First-principles data

DFT-HSE06 run on baddeleyite (ZrO2), Nb(Zr)-F(i) associate, charge -2, spin 1, about C1 symmetry, nucleus: Zr with 7 O at 2.08 to 2.25 Å, 3.51 Å from the atom with the most spin (remark: hardly checked against measurements for such a metal; the isotropic part is numerically unsure by about 3 MHz; the isotropic part lacks core polarization) finished: ⁹¹Zr principal hyperfine coupling constant of smallest magnitude = -2.96 MHz, ⁹¹Zr hyperfine interaction tensor eigenvalue of second-largest magnitude = -3.45 MHz, ⁹¹Zr principal hyperfine coupling constant of largest magnitude = -4.07 MHz
DFT-HSE06 run on ordered Hf0.5Zr0.5O2 (Pc), Sr(Hf), polar orthorhombic phase, Hf and Zr in alternate (001) planes, charge -1, spin 1/2, about C1 symmetry, nucleus: Zr with 7 O at 2.01 to 2.35 Å, 2.1 Å from the atom with the most spin (remark: this charge is never the stable one; the isotropic part is numerically unsure by about 3 MHz; the isotropic part lacks core polarization) finished: ⁹¹Zr principal hyperfine coupling constant of smallest magnitude = 13.4 MHz, ⁹¹Zr hyperfine interaction tensor eigenvalue of second-largest magnitude = 14.4 MHz, ⁹¹Zr principal hyperfine coupling constant of largest magnitude = 16.6 MHz